First-principles data

HSE06 on r2SCAN geometries predicts that an O atom (neighbours Ga at 1.83 Å (which has 4 O), Zn at 1.98 Å (4 O), Zn at 1.99 Å (4 O), In at 2.35 Å (6 O); 3.59 Å from the defect) at an O vacancy holding one H (charge 0; as H on metal; the missing O was bonded to 1 Ga and 2 Zn; nearest metals Zn at 1.6 Å, Zn at 1.8 Å, Ga at 2.2 Å, Zn at 3.3 Å and Ga at 3.3 Å) in low-density a-InGaZnO₄ model with ρ = 5.53 g·cm⁻³ (remark: a learned potential made the glass; this form is never the stable one in HSE06) has a site-projected s spin magnetisation (PAW sphere) of 0.005 electrons and a p-orbital spin population in the atom's PAW sphere of 0.035 electrons.